1. Si11Sn (C222, no. 21), neutral interstitial F (F_{i}), Sn-rich case, periodic cell with 24 atoms: r2SCAN+rVV10 (remark: doubtful: it includes the strain energy of another functional's geometry) formation energy -1.8 eV
2. hcp Mg (P63/mmc), neutral Mg vacancy, 36-atom cell: r²SCAN density of states within about 0.4 eV of the Fermi level 0.368 states/eV per atom
3. zinc-blende ZnS (F-43m), Nb substituting for Zn, 1 in 16: GGA-PBEsol substitution energy 2.9 eV
4. HgMgSeTe (Pmm2, no. 25), Br incorporated on the Te sublattice (Br_{Te}), site fraction 1/8: HSE calculated widest gap near the Fermi level 0.979 eV, calculated gap between filled and empty levels 0.000 eV
5. Au2Rb2SeTe(0 1 0) slab (Amm2, no. 38), 3.5 Å thick: r²SCAN (remark: doubtful: the cells may differ in a second way, such as a distortion that only some of them made, so their differences needn't come from the stated change) electron affinity 2.3 eV
6. Au5Cu3In (Imm2, no. 44): r²SCAN mean distance from Au to its 12 nearest neighbours 2.854 Å
7. Bi4U3 (I-43d, no. 220): HSEsol density of states within about 0.4 eV of the Fermi level 0.646 states/eV per atom, spin polarisation near the Fermi level 27.25 %, largest spin moment on one atom 2.537 μB [expt.: ordered moment 1.96 μB (Th3P4 type, for U, U1-4 sites, net moment along [001])]
8. Cr2Ag2SbS6 (C2/m): M05-2X net magnetic moment 0.5 μB per atom